- ordered NaTa₀.₅Nb₀.₅O₃ [Pmm2]: PBEsol E_f -2.63 eV per atom
- ordered Si₀.₅Ge₀.₂Sn₀.₃ [R3m], at 1.5 GPa: PET-OMat-S (machine-learned potential) volume 24.7 Å3/atom